First-principles data

[r²SCAN] V3CrW2 (Amm2): DOS near EF (about ±0.4 eV) = 0.920 states/eV per atom, highest Γ-point phonon frequency of the simulation cell = 311.2 cm⁻¹, V2W–Cr2W mixing energy (I4/mmm endmembers as reference) = -31.16 meV atom⁻¹
[PET-MAD-S 1.6 (machine-learned potential)] Zr2RuHg (P4/mmm): volume per atom = 19.6 A^3/atom
[LDA] tin(II) chloride (C2/m): lowest ω_opt(Γ) (< 0 if imaginary) = 40.09 cm⁻¹
[LDA] CuGe4SSe4 (R3m): DOS near EF (about ±0.2 eV) = 0.341 states/eV per atom
[r²SCAN] ordered Sc2S0.5Se2.5 (C2/m): calculated bandgap energy = 0.00 eV
[r²SCAN] Pb2MgSSe2 (Imm2): ΔHf = -0.91 eV atom⁻¹
[r²SCAN] BeZn2CdS4 (P-42m), same cell size and shape as BeZn2CdSe4: mean nearest-neighbor separation = 2.367 angstrom, ⟨d⟩ from the S site to its 4 NNs = 2.455 angstrom
[GGA-PBEsol] Mo3Mn3Ir3Si2Ge (Imm2): ΔHf = -0.33 eV atom⁻¹
[HSE] alpha-BaZrP2O8: calculated bandgap energy = 6.13 eV
[HSE03+SOC] ZrSe3 (P21/m), +1.5% biaxial strain in the (001) plane: calculated smallest direct gap = 1.260 eV
[HSE] PbZn4SSe4 (I-4m2): volume per atom = 25.1 A^3/atom
[r²SCAN] V3NbC2N2 (Pmm2): volume per atom = 9.5 A^3/atom
[r²SCAN] ScRuNiIn (F-43m): volume per atom = 15.7 A^3/atom
[mTASK] ordered Ga0.8Al0.2P (I-4): hole effective mass (harmonic mean over directions) = 0.270 m₀
[GLLB-SC] ordered Sc0.25Al0.75N (Amm2), (010) biaxial strain, ε = -1%: calculated bandgap energy = 5.47 eV
[GGA-PBEsol] Au4CuSn (Cmmm) (remark: without LO-TO splitting): highest-frequency Γ mode without LO–TO splitting = 158 cm⁻¹